DFT results

With PBEsol, we obtain for CrPt2 (space group Immm, no. 71) (remark: not the ground state; doubtful) a heat of formation of -0.2 eV per atom.
With r²SCAN, we obtain for InGaB2N4 (space group I-42m) (-1.6% uniaxial strain along [001]) a lattice parameter along the a axis of 4.109 Å, a cell length c of 8.693 Å, a crystallographic density D_x of 5.933 g/cm^3, a mean nearest-neighbour distance of 1.748 Å, a distance from boron to the closest atom in its first coordination shell of 1.666 Å and a longest B bond length in the first coordination shell of 1.666 Å.
With PBEsol, we obtain for Cu2CdIn2Se3S2 (space group Cm, no. 8) (remark: without LO-TO splitting) a top zone-centre optical mode of 317 1/cm.
Calculations on CsH2N (space group P21/m) with AFQMC yield a cohesive energy per atom of 2.989 eV per atom.
Calculations on Ti3Pd5 (space group P4/mmm, no. 123) (under biaxial strain of +0.8% in the (110) plane) with r²SCAN yield an electronic density of states near the Fermi level (within about 0.2 eV) of 0.638 states/eV per atom, a strain energy of 1.904 meV per atom and a mean in-plane normal stress in the tension-positive convention of 2.381 GPa.
Calculations on BaPtSn3 (space group I4mm, no. 107) with LDA (VWN) yield an electronic density of states near the Fermi level (within about 0.2 eV) of 0.357 states/eV per atom.
With GFN1-xTB (tight binding), we obtain for ZrTi3S8 (space group R-3m) a modulus of rigidity (Hill average) of 16.36 GPa, a Hill Young's modulus E_H of 41.35 GPa, a frequency of the highest optical mode at Γ in the computed cell of 342.9 1/cm, a Voigt-Reuss-Hill Poisson ratio ν_VRH of 0.264, a longitudinal sound speed in the polycrystalline material of 3.840 km/s and a S-wave velocity of the polycrystalline material of 2.176 km/s.
With rVV10, we obtain for SnSSe (space group P21/m, no. 11) a cell volume per atom of 25 Å^3/atom.